First-principles data

Compound & Space group & System & Method & Bulk elastic modulus [GPa] & expt. \\
\hline
GaP & R$\bar{3}$m & - & PBE & 69 & GaP (F-43m): bulk modulus = 88.3 GPa \\
CoNiCu & I4mm & - & EAM (force field) & 157 & - \\
TaSiC2 & P3m1 & P3m1 order with 38% unlike pairs & SevenNet-0 (machine-learned potential) & 204 & - \\
TaW$_4$GeSi$_9$ & I4mm & - & PET-OMAD-S (machine-learned potential) & 203 & - \\